Computed values

* 4H-SiC (P63mc), (Cl_{C}–N_{C}) defect complex, 4H polytype, charge +1, spin 1/2, on the hexagonal site of C and the hexagonal site of C, about C1 symmetry, nucleus: C with 4 Si at 1.83 to 1.91 Å, 1.83 Å from the atom with the most spin: HSE06 isotropic ¹³C hyperfine coupling a 30.5 MHz, axial ¹³C hyperfine coupling b (A∥ = a + 2b) 1.66 MHz, net spin on the atom (in its Voronoi cell) 0.029 electrons, net s spin on the atom (in its PAW sphere) 0.004 electrons, net p spin on the atom (in its PAW sphere) 0.003 electrons
* C (Fd-3m), Sn on C's site next to a vacancy of C, charge +1, spin 1/2, about C2h symmetry, nucleus: C with 4 C at 1.54 to 1.56 Å, 4.49 Å from the atom with the most spin, mean of 4 alike: DD-PBE0 on HSE06 geometries isotropic ¹³C hyperfine coupling a 3.45 MHz, axial ¹³C hyperfine coupling b (A∥ = a + 2b) 0.69 MHz, net spin on the atom (in its Voronoi cell) 0.004 electrons